Calculated properties

Task: estimate the the study of a defect (r2SCAN, against HSE06's band edges) result for a N dopant on an O site (N$_\text{O}$) in Ti$_{3}$Zn$_{2}$O$_{8}$ (space group P4$_{3}$32, No. 212).
Answer: defect formation energy E$_{f}$ (most stable site, E$_{F}$ at mid-gap, growth conditions favoring the defect) 2.20 eV